Calculated properties

bare Cu(111) versus amorphous Si$_{3}$N$_{4}$ with 4.3 NH$_{2}$ and 4.3 NH per nm², initial uptake of isopropoxodimethylaluminium with no inhibitor, precursor at 10 Pa by transition-state theory on optB88-vdW//r²SCAN+rVV10 (no better than guessing on published processes) (remark: r2SCAN+rVV10 missed its lab check on sticking probabilities; first steps on ideal surfaces, not a film's selectivity; one patch of a glass that a learned potential made; the limits are for a further step that takes 1 s or no time; the slab has a lower form; this approach missed its lab check on selectivity; uptake on Cu(111) may be too high) => lower bound on the orders of magnitude by which uptake is faster on Cu(111) than on Si$_{3}$N$_{4}$ at 350 °C -1.3, upper limit of log10 of the uptake rate on Cu(111) over that on Si$_{3}$N$_{4}$ at 350 °C -0.2